DFT results

Compound & Space group & Case & Theory & Electron affinity χ [eV] & measured \\
\hline
CsYP2O7 & P21/c & (010) surface, ending in O over O, O and O, from the bulk band edges & DFT-r2SCAN & 1.49 & - \\
SrBa3F8(102) surface & #139 & top layer SrBa3F8, then SrBa3F8, from the bulk band edges & DFT-HSE06 & -0.49 & - \\
HfO2 & P42/nmc & (100) surface, ending in half a plane of HfO2 over HfO2, from the bulk band edges & DFT-HSE06 & 0.93 & HfO2 (phase not stated): electron affinity = 2.7 eV \\
Mg2SiSe4(121) surface & #62 & top layer Se, then 2 Se, from the bulk band edges & DFT-r2SCAN & 3.74 & - \\
natrochalcite-type Mo2Co2NaO10H3(001) surface & - & top layer O, then half a plane of Na and Mo, from the bulk band edges & r2SCAN+U & 3.60 & - \\
Ca2PN3(001) surface & #64 & top layer N, then Ca, from the bulk band edges & DFT-HSE06 & 0.85 & - \\
Ca2SrO3(10-11) surface & #164 & top layer half a plane of Sr, then O, from the bulk band edges & DFT-r2SCAN & -0.39 & - \\
AlInCu2SeS3(100) surface & #1 & top layer Cu, then S and Cu, from the bulk band edges & DFT-r2SCAN & 4.25 & - \\
InBiS3(103) surface & #62 & top layer S, then 3 S, from the bulk band edges & r2SCAN+rVV10 & 4.88 & - \\
MgBa2B2S6(20-1) surface & #12 & top layer S, then B, from the bulk band edges & DFT-HSE06 & 4.08 & - \\
RhSbO4(101) surface & #109 & top layer O, then RhO2, from the bulk band edges & DFT-r2SCAN & 6.16 & - \\
SnSrBa(001) surface & #62 & top layer Ba, then Sn, from the bulk band edges & DFT-r2SCAN & 1.90 & - \\